Calculated properties

crystal & system & method & remark & result \\
\hline
(111)-oriented silicon in which every top surface atom carries one H atom & etch step (*Si)SiBr3 + HCl(g) → *SiH + SiBr3Cl(g) (HCl breaking the last Si-Si back bond), A_cell = 1.15 nm² & rev-vdW-DF2//r2SCAN+rVV10 & not checked against measurements & pre-reaction adsorption energy (negative = favorable) -0.22 eV; reaction energy ΔEr (free reactants → free products) -0.27 eV; reaction energy from separated reactants to adsorbed products -0.52 eV; energy required to desorb the volatile reaction product 0.25 eV \\
a-SiO2 with a surface Si-CH3 concentration of 4.1 × 10¹⁴ cm⁻² & etch step (*O)2Si(CH3)2 + HF(g) → (*O)2SiF(CH3) + CH4(g) (HF replacing CH3), Si site with initial bond lengths Si-O 1.64, 1.65 Å and Si-C 1.84, 1.85 Å, breaking the 1.84 Å bond, 1.45 nm² cell & r2SCAN+rVV10 & not checked against measurements; one patch of a glass that a learned potential made; one site of one small amorphous model & pre-reaction adsorption energy (negative = favorable) -0.42 eV \\